| Formula | System | Theory | Remark | Result |
|---|---|---|---|---|
| initially bare Rh(111), after adsorbing 8.0 F per nm² | reaction F(g) → F(surface), 0.75 nm² cell | RPBE//r²SCAN+rVV10 | r2SCAN+rVV10 missed its lab check; r2SCAN+rVV10's magnetism here may be an artefact | coverage-averaged reaction energy, 0 → this coverage -3.08 eV |
| monolayer-H-terminated 4H-SiC(0001̄), one H per surface C atom, after adsorbing 6.1 H per nm² | reaction 1/2 H2(g) → H(surface), lateral cell area of 0.98 nm² | RPBE//r²SCAN+rVV10 | r2SCAN+rVV10 missed its lab check on metals; a rebuilt layer, which a real surface needn't reach; on the hexagonally stacked one of this polytype's two terraces | coverage-averaged reaction energy, 0 → this coverage 0.18 eV; avg. reaction energy, initial coverage 4.1 nm⁻², final coverage as stated -0.29 eV |
| initially bare Ge(100), with buckled dimers (p(2×2)), after adsorbing 3.1 I per nm² | reaction I(g) → I(surface), 1.28 nm² cell | rev-vdW-DF2//r²SCAN+rVV10 | r2SCAN+rVV10 missed its lab check on metals | coverage-averaged reaction energy, 0 → this coverage -2.59 eV |
| GaN(10-10), with one OH on each top Ga and one H on each top N, after adsorbing 1.0 HF per nm² | reaction HF(g) → HF(surface, split or whole), 0.99 nm² cell | r²SCAN+rVV10 | not checked against measurements; a rebuilt layer, which a real surface needn't reach | coverage-averaged reaction energy, 0 → this coverage -1.21 eV |